1. GaZn₂Au, (110)-oriented film, thickness of about 7 Å, with substitution of the outermost Au by Hf: HSE06 WF 3.63 eV
2. η-Ti₃N₂, (112̄0) face, film thickness 6.0 Å: r2SCAN WF 3.09 eV